Simulation summary

HISS gives a neutral Y vacancy in YZn6Ga2 (P4/mmm) (36-atom cell) (remark: doubtful) a N(E) within ~0.4 eV of E_F of 0.207 states/eV per atom.
GGA-PBEsol gives Pt substituting for Sn in Cu3Sn (P63/mmc) (1 in 6) a N(E) within ~0.4 eV of E_F of 0.311 states/eV per atom.
GGA-PBEsol gives a substitutional Ti impurity at the vanadium site (site 3 of 3) in Hf2Ta2V3C7 (R3m, rhombohedral) (16.7% Ti doping) a N(E) within ~0.4 eV of E_F of 0.351 states/eV per atom.
SG4 predicts that Ti substituting for Sc in ScHf2Pt2 (P4/mbm) (1 in 6) has a N(E) within ~0.4 eV of E_F of 0.935 states/eV per atom.
rev-vdW-DF2 gives Ca3Mg3In2 (P-62m, hexagonal) a N(E) within ~0.4 eV of E_F of 0.663 states/eV per atom.
GGA-PBEsol gives a neutral Ni vacancy (site 4 of 5) in PtPd2Ni5 (Pmm2) (32-atom cell) a N(E) within ~0.4 eV of E_F of 1.486 states/eV per atom, a spin polarisation in the vicinity of the Fermi level of -51.71 %, a total spin moment per cell of 17.26 Bohr magnetons and a maximum local spin moment of 0.801 Bohr magnetons.
GGA-PBEsol predicts that La2Pt3Zn4In (P-4m2) has a N(E) within ~0.4 eV of E_F of 0.543 states/eV per atom.
HSE gives a neutral vacant Sb site (site 2 of 2) in Au4In3Sn3Sb2 (Cm, monoclinic) (36-atom supercell) a N(E) within ~0.4 eV of E_F of 0.337 states/eV per atom.